Compound, Symmetry, Functional, Result
CsBiGeCl6, P312, r2SCAN+rVV10, hole mass (in the ab plane) 30 m_e; hole mass (along c) 26 m_e
hexagonal La2NiPdP2, "P-6m2, hexagonal", r2SCAN, permittivity at 633 nm (ε1) 8.3; permittivity at 633 nm (ε2) 12